First-principles data

At the HISS level, interstitial Ta in wurtzite GaN (P63mc) (net spin 0 μB at charge +5 and 1 μB at charge +4) (remark: the same atoms are lower as another defect; an unsure charge correction; such values missed their lab check) shows a vertical emission energy if radiative (electron capture at charge +5) of 2.25 eV, a vertical photoionization energy (electron release from charge +4) of 3.85 eV, a vertical emission energy if radiative (hole capture at charge +4) of 0.21 eV and a vertical photoionization energy (hole release from charge +5) of 1.81 eV. According to HISS, C on Si's site next to interstitial N in diamond cubic Si (Fd-3m) (net spin 0 μB at charge +1 and 1 μB at charge 0) (remark: such values missed their lab check) has a vertical emission energy if radiative (electron capture at charge +1) of 0.61 eV, a vertical photoionization energy (electron release from charge 0) of 1.09 eV, a vertical emission energy if radiative (hole capture at charge 0) of 0.34 eV and a vertical photoionization energy (hole release from charge +1) of 0.82 eV. According to HISS, a complex of Ta on the Hf site and H in an interstitial position (Ta(Hf)–Hᵢ) in monoclinic HfO₂ (N↑ − N↓ equivalent to 0 μB at q = 0 and 1 μB at q = -1) (remark: the host also self-traps holes; such values missed their lab check) has a vertical emission energy if radiative (hole capture at charge -1) of 4.57 eV and a vertical photoionization energy (hole release from charge 0) of 6.52 eV. According to r2SCAN, a substitutional Pd impurity (Pd(C)) in diamond (C) (N↑ − N↓ equivalent to 1 μB at q = +1 and 2 μB at q = 0) (remark: the spin is unsure; such energies were too low in their lab check) has a vertical emission energy if radiative (electron capture at charge +1) of 2.33 eV, a vertical photoionization energy (electron release from charge 0) of 2.74 eV, a vertical emission energy if radiative (hole capture at charge 0) of 1.62 eV and a vertical photoionization energy (hole release from charge +1) of 2.03 eV. At the HSE06 level, Co on the Y site (Co(Y)) in cubic Y₂O₃ (Y site surrounded by 6 O atoms averaging 2.28 Å away, m_tot(q = +1) = 3 μB, m_tot(q = 0) = 4 μB, q = +1 not in its ground-state configuration) (remark: the same atoms are lower as another defect; such energies were too low in their lab check) shows a vertical emission energy if radiative (electron capture at charge +1) of 3.75 eV. At the HISS level, Tc on the Al site (Tc(Al)) in AlN (spin state with total moment 0 μB for defect charge 0 and 1 μB for defect charge -1, metastable form of the defect at charge -1) (remark: such values missed their lab check) shows a vertical emission energy if radiative (electron capture at charge 0) of 1.07 eV, a vertical photoionization energy (electron release from charge -1) of 2.76 eV, a vertical emission energy if radiative (hole capture at charge -1) of 3.86 eV and a vertical photoionization energy (hole release from charge 0) of 5.55 eV. At the r2SCAN level, Cu on the La site (Cu(La)) in hexagonal La₂O₃ (N↑ − N↓ equivalent to 0 μB at q = 0 and 1 μB at q = -1) (remark: it has rearranged away from the named sites; such energies were too low in their lab check) shows a vertical emission energy if radiative (electron capture at charge 0) of 1.86 eV and a vertical photoionization energy (electron release from charge -1) of 4.00 eV. At the HSE06 level, a complex of P on the Si site and P on the Si site (P(Si)–P(Si)) in quartz (SiO₂) (P3₂21) (N↑ − N↓ equivalent to 1 μB at q = +1 and 0 μB at q = 0) (remark: one charge is never the lowest (negative U); such energies were too low in their lab check) shows a vertical emission energy if radiative (electron capture at charge +1) of 1.72 eV, a vertical photoionization energy (electron release from charge 0) of 6.16 eV, a vertical emission energy if radiative (hole capture at charge 0) of 1.66 eV and a vertical photoionization energy (hole release from charge +1) of 6.11 eV. At the HISS level, Ta on Ga's site in zinc-blende GaP (F-43m) (net spin 0 μB at charge +2 and 1 μB at charge +1) (remark: such values missed their lab check) shows a vertical emission energy if radiative (electron capture at charge +2) of 2.04 eV, a vertical photoionization energy (electron release from charge +1) of 2.36 eV, a vertical emission energy if radiative (hole capture at charge +1) of 0.18 eV and a vertical photoionization energy (hole release from charge +2) of 0.50 eV. According to r2SCAN, a complex of Mg on the Zn site and F in an interstitial position (Mg(Zn)–Fᵢ) in InGaZnO₄ (P2/m) (cation-ordered cell, M = 1 μB at charge 0, M = 0 μB at charge -1) (remark: the same atoms are lower as another defect; such energies were too low in their lab check) has a vertical emission energy if radiative (electron capture at charge 0) of 1.21 eV and a vertical photoionization energy (hole release from charge 0) of 0.59 eV. At the HISS level, Ru on the Ge site (Ru(Ge)) in rutile GeO₂ (P4₂/mnm) (N↑ − N↓ equivalent to 2 μB at q = 0 and 1 μB at q = -1) (remark: such values missed their lab check) shows a vertical emission energy if radiative (electron capture at charge 0) of 0.90 eV, a vertical photoionization energy (electron release from charge -1) of 2.54 eV, a vertical emission energy if radiative (hole capture at charge -1) of 2.50 eV and a vertical photoionization energy (hole release from charge 0) of 4.14 eV. According to DD-r²SCAN, Ru in an interstitial position (Ruᵢ) in 4H-SiC (spin state with total moment 1 μB for defect charge +1 and 0 μB for defect charge 0, metastable form of the defect at charge +1) (remark: one charge is never the lowest (negative U); such values missed their lab check) has a vertical emission energy if radiative (electron capture at charge +1) of 1.34 eV, a vertical photoionization energy (electron release from charge 0) of 2.26 eV, a vertical emission energy if radiative (hole capture at charge 0) of 1.24 eV and a vertical photoionization energy (hole release from charge +1) of 2.16 eV. At the DD-r²SCAN level, Tc on In's site in bixbyite In2O3 (Ia-3) (on the In site with 6 O neighbours at a mean 2.18 Å, net spin 2 μB at charge +2 and 3 μB at charge +1, in a metastable form at charge +2) (remark: such values missed their lab check) shows a vertical emission energy if radiative (electron capture at charge +2) of 1.42 eV and a vertical photoionization energy (electron release from charge +1) of 3.30 eV. At the r2SCAN level, a complex of a Si vacancy and H in an interstitial position (V(Si)–Hᵢ) in β-Si₃N₄ (spin state with total moment 0 μB for defect charge +1 and 1 μB for defect charge 0, metastable form of the defect at charge 0) (remark: the same atoms are lower as another defect; the spin is unsure; such energies were too low in their lab check) shows a vertical emission energy if radiative (electron capture at charge +1) of 2.77 eV and a vertical photoionization energy (hole release from charge +1) of 2.22 eV. At the HISS level, Co on Ti's site in rutile TiO2 (P42/mnm) (net spin 4 μB at charge -1 and 3 μB at charge -2) (remark: the spin is unsure; depends on the cell's size; the host also self-traps holes; such values missed their lab check) shows a vertical emission energy if radiative (hole capture at charge -2) of 0.66 eV and a vertical photoionization energy (hole release from charge -1) of 2.49 eV. At the HSE06 level, La on Zr's site next to a vacancy of O in HfZrO4 (Pc) (on the O site with 1 Hf + 2 Zr neighbours at a mean 2.11 Å, net spin 1 μB at charge 0 and 0 μB at charge -1) (remark: such energies were too low in their lab check) shows a vertical emission energy if radiative (electron capture at charge 0) of 0.26 eV and a vertical photoionization energy (electron release from charge -1) of 1.91 eV. According to HISS, Zn on the Sn site (Zn(Sn)) in rutile SnO₂ (P4₂/mnm) (N↑ − N↓ equivalent to 3 μB at q = +1 and 2 μB at q = 0) (remark: the same atoms are lower as another defect; such values missed their lab check) has a vertical emission energy if radiative (electron capture at charge +1) of 1.46 eV and a vertical photoionization energy (hole release from charge +1) of 2.59 eV. According to r2SCAN, a complex of S on the O site and an O vacancy (S(O)–V(O)) in monoclinic Ga₂O₃ (first O site 3-coordinate by Ga, mean 1.91 Å, second O site 4-coordinate by Ga, mean 2.01 Å, spin-only moments 0 μB (charge +2) and 1 μB (charge +1), charge +1 in a higher-lying local minimum) (remark: one charge is never the lowest (negative U); one charge would lose its carrier to a band; the host also self-traps holes; such energies were too low in their lab check) has a vertical emission energy if radiative (hole capture at charge +1) of 2.33 eV. At the HISS level, Pb on the Zr site (Pb(Zr)) in monoclinic ZrO₂ (N↑ − N↓ equivalent to 1 μB at q = -1 and 0 μB at q = -2) (remark: one charge is never the lowest (negative U); such values missed their lab check) shows a vertical emission energy if radiative (electron capture at charge -1) of 1.52 eV and a vertical photoionization energy (electron release from charge -2) of 3.79 eV. At the HISS level, Au on the Zn site (Au(Zn)) in ZnSe (N↑ − N↓ equivalent to 2 μB at q = +1 and 1 μB at q = 0) (remark: such values missed their lab check) shows a vertical emission energy if radiative (electron capture at charge +1) of 2.43 eV and a vertical photoionization energy (hole release from charge +1) of 0.43 eV. According to DD-r²SCAN, Ti on the B site (Ti(B)) in zinc-blende BN (N↑ − N↓ equivalent to 0 μB at q = +1 and 1 μB at q = 0) (remark: such values missed their lab check) has a vertical emission energy if radiative (electron capture at charge +1) of 2.54 eV, a vertical photoionization energy (electron release from charge 0) of 3.64 eV, a vertical emission energy if radiative (hole capture at charge 0) of 3.04 eV and a vertical photoionization energy (hole release from charge +1) of 4.14 eV. According to HSE06, Rh on the Ga site (Rh(Ga)) in CuAu-type InGaAs₂ (N↑ − N↓ equivalent to 1 μB at q = +1 and 2 μB at q = 0) (remark: the spin is unsure; such energies were too low in their lab check) has a vertical emission energy if radiative (electron capture at charge +1) of 0.25 eV, a vertical photoionization energy (electron release from charge 0) of 0.53 eV, a vertical emission energy if radiative (hole capture at charge 0) of 0.10 eV and a vertical photoionization energy (hole release from charge +1) of 0.38 eV. At the HISS level, La on the Al site (La(Al)) in alpha-Al₂O₃ (N↑ − N↓ equivalent to 1 μB at q = +1 and 0 μB at q = 0) (remark: such values missed their lab check) shows a vertical emission energy if radiative (electron capture at charge +1) of 6.30 eV and a vertical photoionization energy (hole release from charge +1) of 3.15 eV. At the HISS level, Ta on the Ga site (Ta(Ga)) in GaAs (N↑ − N↓ equivalent to 1 μB at q = +1 and 2 μB at q = 0) (remark: such values missed their lab check) shows a vertical emission energy if radiative (electron capture at charge +1) of 0.98 eV, a vertical photoionization energy (electron release from charge 0) of 1.20 eV, a vertical emission energy if radiative (hole capture at charge 0) of 0.52 eV and a vertical photoionization energy (hole release from charge +1) of 0.73 eV.